{"compound": "reaction CI₂⁺(g) → CI(g) + I⁺(g)", "method": "ωB97M-V//ωB97X-D3(BJ)", "remark": "not checked against measurements", "ΔE of dissociation at 0 K [eV]": 4.13}
{"compound": "gas-phase reaction Si(NC₄H₈)⁻ → Si + NC₄H₈⁻", "system": "ligand: pyrrolidino", "method": "ωB97M-V//ωB97X-D3(BJ)", "remark": "not checked against measurements; a ground state's spin is unsure", "ΔE of dissociation at 0 K [eV]": 3.47}
{"compound": "gas-phase dissociation SiH2=NH⁺ → SiHNH + H⁺", "system": "parent molecule: silanimine", "method": "ωB97M-V//ωB97X-D3(BJ)", "remark": "not checked against measurements", "ΔE of dissociation at 0 K [eV]": 7.76}
{"compound": "the gas-phase dissociation GeCl(OEt)⁻ → GeCl + OEt⁻", "method": "ωB97M-V//ωB97X-D3(BJ)", "remark": "not checked against measurements", "ΔE of dissociation at 0 K [eV]": 3.09}
{"compound": "gas-phase dissociation HfCpH3⁻ → HfCpH2 + H⁻", "method": "ωB97M-V//ωB97X-D3(BJ)", "remark": "not checked against measurements", "ΔE of dissociation at 0 K [eV]": 2.96}
{"compound": "gas-phase dissociation Al(allyl)2⁺ → Al(allyl) + allyl⁺", "method": "ωB97M-V//ωB97X-D3(BJ)", "remark": "not checked against measurements", "ΔE of dissociation at 0 K [eV]": 3.38}
{"compound": "the gas-phase dissociation Ti(SH)3⁻ → Ti(SH)2 + SH⁻", "method": "ωB97M-V//ωB97X-D3(BJ)", "remark": "not checked against measurements", "ΔE of dissociation at 0 K [eV]": 2.97}
{"compound": "the gas-phase dissociation CuCp(SMe2)⁺ → Cu(SMe2)⁺ + Cp", "method": "ωB97M-V//ωB97X-D3(BJ)", "remark": "not checked against measurements", "ΔE of dissociation at 0 K [eV]": 2.11}